Simulation summary

CuCoNi2Al4 (space group Pmmm), -2% uniaxial strain along [010] / DFT (PBEsol) / density of states N(E) averaged over approximately E_F ± 0.2 eV: 0.471 states/eV per atom / E_strained − E_unstrained: 1.793 meV/atom / stress along the uniaxial loading direction (positive for tension): -2.232 GPa